monoclinic hafnium oxide [P21/c], Mg_Hf-F_O, charge 0, spin 1/2, on the O site with 3 Hf at a mean 2.08 Å, about C1 symmetry, nucleus: Hf with 7 O at 2.04 to 2.23 Å, 2.23 Å from the atom with the most spin / hybrid DFT (HSE06) (remark: this charge is never the stable one; the isotropic part lacks core polarization) / Hf-177 isotropic HFCC -16.7 MHz / ¹⁷⁷Hf anisotropic hyperfine parameter b (A∥ = a + 2b) -0.61 MHz